| Formula | Functional | Remark | Result |
|---|---|---|---|
| Re2P in contact with Ga2AsSb(001) | r²SCAN | - | interfacial energy 1.34 J m-2 |
| NbAu2(10-10) [P6/mmm] contact on GdAlO3(110) [Pnma] | r2SCAN+rVV10 with HSE06 band edges | this method failed a lab check: a barrier's change between two metals on one substrate; 4f levels left out | electron Schottky barrier 2.38 eV; hole Schottky barrier 4.46 eV |
| Hf3Ge2 in contact with diamond(110) | r²SCAN | - | interfacial energy 3.50 J m-2 |
| TaSi2(0001) [P6_422]/La2O2Se(0001) [P-3m1] junction | r2SCAN+rVV10 | - | closest atomic contact across the interface 1.77 Å; interface dipole 1.80 eV |